Calculated properties

crystal, system, method, remark, result
aqueous oxidation of the Si-Si bond of SiH-Si under the dimer of a nine-atom cage cut from Si(100) and capped with H (a cluster model of silicon) by peracetic acid, "3 further explicit waters, etchant at 1 mol/L, multistep oxidation", LC-ωPBE-D3(BJ)/SMD//B3LYP-D4, this method missed its lab check; the change with temperature is unreliable, common logarithm of the transition-state theory (TST) rate per bond per second in 1 molar etchant at 80 °C -7.8
the aqueous cleavage of the Sn-O bond of SnF3-OSi(OH)3 (a cluster model of a silicate of Sn) by OH⁻, "3 further explicit waters, etchant at 1 mol/L, hydrolysis", ωB97M-V/C-PCM//B3LYP-D4, "this method missed its lab check; the change with temperature is unreliable; the metal has fewer neighbors than in many solids, so may react far more easily than its film; the metal may hold too few waters; ωB97M-V's barriers on metals are below measured ones; forms with a further bridge, which can be much lower, were left out", common logarithm of the transition-state theory (TST) rate per bond per second in 1 molar etchant at 80 °C 5.2
Ge–H bond oxidation in Ge(GeH3)(OH)2-H (germanium cluster model) by aqueous H2O2, "3 further explicit waters, etchant at 1 mol/L, multistep oxidation", ωB97M-V/C-PCM//B3LYP-D4, this method missed its lab check; the change with temperature is unreliable; ωB97M-V's barriers for Ge and SiGe are far above those from measured etch rates, common logarithm of the transition-state theory (TST) rate per bond per second in 1 molar etchant at 80 °C -9.7
"breaking of the Al-N bond in a cluster model of AlN, Al(OH)2(H2O)-NH2, on reaction with OH⁻ in the aqueous phase", "3 further explicit waters, etchant at 1 mol/L, hydrolysis", ωB97M-V/C-PCM//B3LYP-D4, "this method missed its lab check; the change with temperature is unreliable; the metal has fewer neighbors than in many solids, so may react far more easily than its film; the metal may hold too few waters; ωB97M-V's barriers on metals are below measured ones", common logarithm of the transition-state theory (TST) rate per bond per second in 1 molar etchant at 80 °C 12.9
"aqueous cleavage of the Si-O bond of Si(OH)-O at a corner of the cube Si8O12, whose other corners bear H (a cluster model of SiO2) by acid hydrolysis with H3O⁺", "3 further explicit waters, etchant at 1 mol/L, associative path", PBE0-D3(BJ)/SMD//B3LYP-D4, "this method missed its lab check; the change with temperature is unreliable; probably too high, as the hydronium must stay beside the bond", common logarithm of the transition-state theory (TST) rate per bond per second in 1 molar etchant at 80 °C -3.6; common logarithm of the transition-state theory (TST) rate per bond per second in 1 molar etchant at 160 °C -2.2
aqueous-phase reaction of H2O with SiF3-SiH(SiH3)2 (Si cluster model) that breaks the Si-Si bond, "3 further explicit waters, in pure water, associative path", r2SCAN-D4/SMD//B3LYP-D4, this method missed its lab check; the change with temperature is unreliable, log10 of the reaction rate per bond in 1/s from the Eyring equation for pure water at 80 °C 1.3; log10 of the reaction rate per bond in 1/s from the Eyring equation for pure water at 160 °C 1.9
the aqueous cleavage of the Si-N bond of Si(NH2)3-NH2 (a cluster model of silicon nitride) by F⁻, "6 further explicit waters, etchant at 1 mol/L, associative path", LC-ωPBE-D3(BJ)/SMD//B3LYP-D4, this method missed its lab check; the change with temperature is unreliable; ωB97M-V's Si-N barriers are far below those from measured etch rates, common logarithm of the transition-state theory (TST) rate per bond per second in 1 molar etchant at 80 °C 4.8
the aqueous cleavage of the Si-C bond of SiF3-CH2CH2SiH3 (a cluster model of SiC or SiCO) by acid hydrolysis with H3O⁺, "3 further explicit waters, etchant at 1 mol/L, associative path", ωB97M-V/C-PCM//B3LYP-D4, "this method missed its lab check; the change with temperature is unreliable; probably too high, as the hydronium must stay beside the bond", common logarithm of the transition-state theory (TST) rate per bond per second in 1 molar etchant at 80 °C -18.1; common logarithm of the transition-state theory (TST) rate per bond per second in 1 molar etchant at 160 °C -14.4